formula  theory  work of separation [J/m²]  minimum distance across the interface d_min [Å]  interface dipole [eV]
MgPSe3 (0001) on MoSe2 (0001)  r2SCAN+rVV10  0.270  3.63  -0.0338